Computed values

SiGe (F-43m) with Sn on 3.7% of the Si sites (8.7×10²⁰ cm⁻³), ordered alloy, periodic array of neutral dopants, at the undoped r2SCAN lattice, no spin-orbit coupling | LAK on r2SCAN geometries (remark: not checked against measurements) | number of itinerant carriers in the host bands per dopant: 0.00
germanium-doped SnO2 (P42/mnm) with [Ge_Sn] = 5.7×10²⁰ cm⁻³ (2.08% of that sublattice), periodically doped with neutral impurities, r2SCAN cell parameters from before doping, excluding SOC | TASK on r2SCAN geometries (remark: not checked against measurements) | number of itinerant carriers in the host bands per dopant: 0.00
cerium-doped SnO2 (P42/mnm) with [Ce_Sn] = 8.6×10²⁰ cm⁻³ (3.12% of that sublattice), periodically doped with neutral impurities, r2SCAN cell parameters from before doping, excluding SOC | r2SCAN (remark: not checked against measurements) | number of itinerant carriers in the host bands per dopant: 0.00
SiGe (F-43m) with Sn on 1.56% of the Ge sites (3.7×10²⁰ cm⁻³), ordered alloy, periodic array of neutral dopants, at the undoped r2SCAN lattice, no spin-orbit coupling | r2SCAN (remark: not checked against measurements) | number of itinerant carriers in the host bands per dopant: 0.00